DFT results

| Formula | Symmetry | System | Method | Remark | Substitution energy [eV] |
|---|---|---|---|---|---|
| Sn3Si5 | R3m | Sb substituting for Si (site 4 of 5), under +1.6% of biaxial strain in the (0001) plane, 1 in 20 | LDA | - | 0.20 |
| hexagonal Hf$_3$Sc | P6$_3$/mmc | Zr substituting for Sc, substituted fraction x = 1/6 | PET-OMat-S (machine-learned potential) | - | 0.00 |
| Li5Al4 | C2/m | Ge substituting for Al (next to 3 Al and 11 Li), 1 in 32 | PET-MAD-S 1.6 (machine-learned potential) | - | -0.39 |
| rhombohedral Al$_2$GaInO$_6$ | R3 | Mg substituting for Al (site 2 of 2), substituted fraction x = 1/8 | PBE | - | 3.03 |
| cubic C | Fd$\bar{3}$m | B substitutional, substituted fraction x = 1/54 | r²SCAN | doubtful | 1.14 |
| SnSi4C5 | P3m1 | Nb substituting for Sn, 1 in 4 | PBE | - | -1.21 |
| hexagonal ordered W$_{0.5}$Mo$_{0.5}$Te$_2$ | P$\bar{6}$m2 | Se substituting for Te (next to 3 W), substituted fraction x = 1/16 | PET-MAD-S 1.6 (machine-learned potential) | doubtful: it includes the strain energy of another functional's geometry | -0.68 |
| InGaAl2N4 | Pm | Ge substituting for Ga, 1 in 4 | PBE | doubtful: it includes the strain energy of another functional's geometry | 1.56 |
| t-ZrO$_2$ | - | P substituting for O, substituted fraction x = 1/16 | SevenNet-l3i5 (machine-learned potential) | - | 6.69 |
| tetragonal Al$_2$NiRu | P4/mmm | Cu substituting for Ru, substituted fraction x = 1/8 | PBE | - | 0.94 |
| CuPt-ordered In$_{0.5}$Ga$_{0.5}$As | R3m | Cd substituting for Ga, substituted fraction x = 1/7 | PBE+D3(BJ) | doubtful: it includes the strain energy of another functional's geometry | 0.99 |
| Sc2Ge2S5 | - | Br substituting for S (next to 3 Sc) in a sheet, 1 in 20 | PET-OMat-S (machine-learned potential) | - | -0.20 |
| A15 Mo$_3$Si | - | Ga substituting for Si, substituted fraction x = 1/8 | MACE-MPA-0 (machine-learned potential) | - | 0.55 |
| InBi$_2$SbTe$_6$ | - | S substituting for Te (site 2 of 6) in a sheet, substituted fraction x = 1/12 | PBEsol | - | -0.15 |
| trigonal HfSTe | P3m1 | I substituting for S, substituted fraction x = 1/9 | PET-OMat-S (machine-learned potential) | doubtful: it includes the strain energy of another functional's geometry | 1.01 |
| trigonal WNbS$_2$Se$_2$ | P3m1 | In substituting for Nb, substituted fraction x = 1/4 | PET-OMat-S (machine-learned potential) | doubtful: it includes the strain energy of another functional's geometry | 3.46 |
| orthorhombic CrInO$_2$Cl$_2$ | Pmm2 | Zn substituting for Cr, substituted fraction x = 1/4 | LDA | doubtful: it includes the strain energy of another functional's geometry | 0.91 |
| cubic K$_3$SbTe$_4$ | I$\bar{4}$3m | As substituting for Te, substituted fraction x = 1/16 | PBEsol | - | 1.63 |
| monoclinic ordered Ge$_{1.5}$Si$_{1.5}$N$_4$ | Cc | vanadium substituting for Ge (site 2 of 3), substituted fraction x = 1/6 | PBEsol | - | -0.56 |
| monoclinic TaLuO$_4$ | P2/c | Zr substituting for Ta, substituted fraction x = 1/4 | PBE | - | 1.37 |
| rhombohedral ordered Sn$_{0.25}$Si$_{0.75}$ | R$\bar{3}$m | In substituting for Sn, substituted fraction x = 1/8 | LDA | doubtful: it includes the strain energy of another functional's geometry | 0.32 |
| monoclinic ordered MgAl$_{0.5}$In$_{0.5}$ | P2/m | Si substituting for Al, substituted fraction x = 1/8 | PET-MAD-S 1.6 (machine-learned potential) | - | 0.44 |
| TaMoS2Se2 | P-6m2 | Cl substituting for S, 1 in 8 | PET-MAD-S 1.6 (machine-learned potential) | doubtful: it includes the strain energy of another functional's geometry | -0.51 |
| rhombohedral AlTlPAs | R3m | Sn substituting for Tl (next to 1 As and 3 P), substituted fraction x = 1/8 | LDA | doubtful: it includes the strain energy of another functional's geometry | -0.04 |
| NaCl-type NaH | - | Al substituting for Na, substituted fraction x = 1/16 | r²SCAN | - | 2.53 |
| trigonal Al$_2$GaCo$_2$ | P3m1 | Cu substituting for Al (6-fold site), substituted fraction x = 1/12 | LDA | doubtful: it includes the strain energy of another functional's geometry | 1.57 |
| kesterite SnZnCu$_2$S$_4$ | - | Sb substituting for Sn, substituted fraction x = 1/4 | RPBE | doubtful: it includes the strain energy of another functional's geometry | 1.11 |
| monoclinic SnMo$_2$WTe$_8$ | Pm | Sb substituting for Te (site 8 of 8), substituted fraction x = 1/16 | r2SCAN+D3(BJ) | - | 0.73 |
| tetragonal Zr$_2$As$_3$Se | P4mm | S substituting for Se, substituted fraction x = 1/4 | PBEsol | - | -0.22 |
| hexagonal PtSrAs | P6$_3$/mmc | Ga substituting for As, substituted fraction x = 1/8 | PBE | doubtful | 0.73 |
| C15 YIr2 | Fd-3m | Cu substituting for Ir, 1 in 16 | PET-OMat-S (machine-learned potential) | - | 0.69 |
| monoclinic Sn$_2$Si$_5$Ge$_7$ | Cm | Al substituting for Si (site 3 of 5), substituted fraction x = 1/15 | PET-OMAD-S (machine-learned potential) | - | -0.02 |